Simulation summary

RhAg2 (I4/mmm) by HSE => ΔEf 0.19 eV atom⁻¹
CuRh2Pt (I4/mmm) by HSE (remark: doubtful: it includes the strain energy of another functional's geometry) => ΔEf -0.02 eV atom⁻¹